First-principles data

compound & space group & theory & result \\
\hline
cubic Ca3AsH3 & Pm-3m, cubic & G0W0@r2SCAN (with r2SCAN's spin-orbit coupling added) & computed G0W0+SOC direct band gap 5.02 eV; computed energy of the minimum direct gap above E_g in G₀W₀ with SO coupling 0.74 eV \\
orthorhombic Hg2CdP2 & I2_12_12_1, orthorhombic & HSE & magnetization M 0.00 Bohr magnetons per atom \\